Calculated properties

crystal  space group  method  result
HgMoF6  R-3  MACE-MPA-0 (machine-learned potential)  V/N 26.0 Å3/atom
monoclinic W2Mo3Ni  Cm  r²SCAN+rVV10  average DOS within approximately ±0.2 eV of the Fermi level 0.775 states/eV per atom